[rev-vdW-DF2] one Rh atom filling a single Co vacancy 4.3 Å beneath the Co/Si-terminated (100) facet of CoSi: vertical offset of Rh above the highest atoms of the clean substrate = -4.32 Å, Rh off-centering distance = 0.03 Å, r(Rh–nearest Si) = 2.39 Å, r(Rh–nearest Co) = 2.74 Å, q_Bader(Rh) = -1.11 e, largest atomic displacement in the host lattice = 0.10 Å